DFT results

Formula; System; Theory; Remark; Eth (thermochemical, 0 K) [eV]
the gas-phase dissociative electron attachment e⁻ + Mo(NtBu)2(NMe2)2 → Mo(NtBu)2(NMe2)⁻ + NMe2; -; ωB97M-V//ωB97X-D3(BJ); not checked against measurements; 1.86
gas-phase dissociative electron attachment e⁻ + Ir(iPr-amd)(CO)2 → Ir(CO)2 + iPr-amd⁻; iPr-amd: N,N'-diisopropylacetamidinato; ωB97M-V//ωB97X-D3(BJ); not checked against measurements; 2.46
gas-phase ion-pair formation e⁻ + WOCl4(SMe2) → WCl4(SMe2)⁺ + O⁻ + e⁻; -; r2SCAN-D4//ωB97X-D3(BJ); not checked against measurements; 11.77
reaction Si(SH)3(g) + e⁻ → Si(SH)2⁻(g) + SH(g); -; ωB97M-V//ωB97X-D3(BJ); not checked against measurements; 1.19
reaction SnHI(g) + e⁻ → SnI(g) + H⁻(g); -; r2SCAN-D4//ωB97X-D3(BJ); not checked against measurements; 1.73
gas-phase dissociative electron attachment e⁻ + In(OEt) → In + OEt⁻; -; CCSD(T)//ωB97X-D3(BJ); not checked against measurements; 1.81
gas-phase dissociative ionization e⁻ + HfMe2 → HfMe + CH3⁺ + 2 e⁻; -; CCSD(T)//ωB97X-D3(BJ); "not checked against measurements; the spin-orbit correction may lower a closed shell slightly too much"; 12.85
dissociative electron ionisation of an isolated SnF2(OH)2 molecule into SnF2(OH)⁺, neutral OH and 2 outgoing electrons; -; ωB97M-V//ωB97X-D3(BJ); not checked against measurements; 13.05